DFT results

Q: What does PET-OMat-S (machine-learned potential) give for ZrSnPt2Se8 (space group P1, #1) (remark: doubtful: it includes the strain energy of another functional's geometry)?
A: The enthalpy of formation is -0.59 eV per atom.

Task: estimate the SevenNet-l3i5+D3(BJ) (machine-learned potential) result for COSe (space group R3m, #160) (+4.5% biaxial strain in the (10-10) plane).
Answer: E_strained − E_unstrained 2.476 meV/atom and mean in-plane normal stress in the tension-positive convention 0.215 GPa

Q: What does r²SCAN+D3(BJ) give for ordered TiSe1.5Te0.5 (space group P-6m2, #187) (-2.4% uniaxial strain along [0001]) (remark: doubtful)?
A: The E_strained − E_unstrained is 2.075 meV/atom.

Q: What does DFT (r2SCAN) give for Hf4Ta4Ti7Mn (space group P-43m, #215)?
A: The average DOS within approximately ±0.4 eV of the Fermi level is 1.413 states/eV per atom.

Task: estimate the OFR2 result for TiAl7 (space group Fm-3m, #225).
Answer: enthalpy of formation -0.15 eV per atom

Q: What does hybrid DFT (HSE06) give for MnZnB (space group Cmmm, #65) (remark: doubtful: it relaxed to a cell whose proportions differ from the given one's by over 8%)?
A: The cell volume per atom is 12.7 Å^3/atom.

Task: estimate the DFT (r2SCAN) result for Au4Ga3Sb3 (space group P3m1, #156).
Answer: cell volume per atom 22.1 Å^3/atom

Q: What does DFT (r2SCAN) give for CeCu3B2 (space group P6/mmm, #191)?
A: The enthalpy of formation is 0.09 eV per atom.

Task: estimate the TPSS result for HfTa2Fe3 (space group P4/mmm, #123).
Answer: average DOS within approximately ±0.2 eV of the Fermi level 0.721 states/eV per atom, spin polarisation of the electronic states near the Fermi level 68.27 % and maximum local spin moment 1.076 μB

Q: What does r²SCAN0 give for ordered Sc0.25Al0.75N (space group P-43m, #215)?
A: The calculated smallest direct gap is 5.971 eV.

Q: What does AM05 give for D1a WNi4 (+3% biaxial strain in the (110) plane)?
A: The average DOS within approximately ±0.2 eV of the Fermi level is 0.981 states/eV per atom.

Q: What does PET-OMat-S (machine-learned potential) give for Mg2BiI (space group P4/mmm, #123)?
A: The enthalpy of formation is -0.40 eV per atom.

Task: estimate the DFT-PBEsol result for Co8Fe4AlSi3 (space group Pm-3m, #221).
Answer: average DOS within approximately ±0.4 eV of the Fermi level 1.038 states/eV per atom, spin polarisation of the electronic states near the Fermi level -65.43 % and maximum local spin moment 2.717 μB

Task: estimate the PET-OMAD-S (machine-learned potential) result for ordered In0.5Al0.5Sb (space group R3m, #160) (-2% biaxial strain in the (0001) plane).
Answer: minimum optical phonon frequency ω_min at the Γ point (imaginary modes negative) 37.56 cm^-1

Task: estimate the PET-OMat-S (machine-learned potential) result for Ge6Se5Te (space group C2/m, #12) (at 2 GPa).
Answer: cell volume per atom 22.8 Å^3/atom

Task: estimate the DFT-PBEsol result for MnRh5 (space group Cmmm, #65).
Answer: enthalpy of formation -0.07 eV per atom